Task: estimate the PET-OMat-S (machine-learned potential) result for In2Al2As3P [P1].
Answer: relative energy vs. Fmm2 ordering 0.942 meV per atom